{"compound": "C40 NbSi2", "space_group": "P6222", "system": "(0001) surface, 11.0 Å film", "method": "MACE-MPA-0 (machine-learned potential)", "surface formation energy [J/m^2]": 2.0}
{"compound": "tetragonal GaAg₂BaGe", "space_group": "#129", "system": "(100) surface plane, thickness t = 9.1 Å", "method": "HSE06", "remark": "doubtful: it includes the strain energy of another functional's geometry", "surface formation energy [J/m^2]": 0.8}
{"compound": "Ti2Si", "space_group": "I4/mcm", "system": "(100) surface, 15.2 Å film", "method": "SCAN+rVV10", "remark": "doubtful: it includes the strain energy of another functional's geometry", "surface formation energy [J/m^2]": 3.1}
{"compound": "tetragonal MgK₂GeS₄", "space_group": "#121", "system": "(100) surface plane, thickness t = 11.4 Å", "method": "mBEEF", "remark": "doubtful: it includes the strain energy of another functional's geometry", "surface formation energy [J/m^2]": 0.3}
{"compound": "BaCaS2", "space_group": "P63/mmc", "system": "(11-20) surface, 6.2 Å film", "method": "HSE06", "surface formation energy [J/m^2]": 0.7}
{"compound": "tetragonal Cr₂MoW₃", "space_group": "#123", "system": "(101) surface plane, thickness t = 5.8 Å", "method": "PBEsol", "surface formation energy [J/m^2]": 3.8}
{"compound": "NbAu2", "space_group": "P6/mmm", "system": "(10-10) surface, 4.0 Å film", "method": "HSEsol+SOC", "remark": "doubtful: it includes the strain energy of another functional's geometry", "surface formation energy [J/m^2]": 2.2}
{"compound": "monoclinic Mn₃NaO₆", "space_group": "#12", "system": "(010) surface plane, thickness t = 12.6 Å", "method": "SevenNet-0 (machine-learned potential)", "surface formation energy [J/m^2]": 0.9}
{"compound": "hexagonal Hf₂AsP", "space_group": "#194", "system": "(11-20) surface plane, thickness t = 3.7 Å", "method": "HSE06", "remark": "doubtful: it includes the strain energy of another functional's geometry", "surface formation energy [J/m^2]": 1.3}
{"compound": "rhombohedral Cd₃Mg₂S₅", "space_group": "#166", "system": "(11-20) surface plane, thickness t = 5.6 Å", "method": "HSE06", "remark": "doubtful: it includes the strain energy of another functional's geometry", "surface formation energy [J/m^2]": 0.9}
{"compound": "AgTlO2", "space_group": "R-3m", "system": "(11-20) surface, 6.9 Å film", "method": "r2SCAN", "surface formation energy [J/m^2]": 0.6}
{"compound": "Sc2Ge", "space_group": "P4/nmm", "system": "(001) surface, 7.4 Å film", "method": "HSE06", "remark": "doubtful: it includes the strain energy of another functional's geometry", "surface formation energy [J/m^2]": 1.0}
{"compound": "LiLuF4", "space_group": "I41/a", "system": "(001) surface, 10.5 Å film", "method": "r²SCAN+SOC", "surface formation energy [J/m^2]": 0.8}
{"compound": "tetragonal ZnPt₂ScSr", "space_group": "#119", "system": "(100) surface plane, thickness t = 10.4 Å", "method": "optB86b-vdW", "remark": "doubtful: it includes the strain energy of another functional's geometry", "surface formation energy [J/m^2]": 1.2}
{"compound": "orthorhombic AlInAsSb", "space_group": "#31", "system": "(100) surface plane, thickness t = 15.1 Å", "method": "PET-MAD-S 1.6 (machine-learned potential)", "surface formation energy [J/m^2]": 0.5}
{"compound": "tetragonal Zn₂PdNb", "space_group": "#123", "system": "(110) surface plane, thickness t = 8.1 Å", "method": "r2SCAN", "surface formation energy [J/m^2]": 1.7}